{"compound": "HfTiSe₄", "space_group": "Cmmm, no. 65", "system": "+1.5% uniaxial strain along [100]", "method": "LDA", "volume per atom [Å3/atom]": 23.5}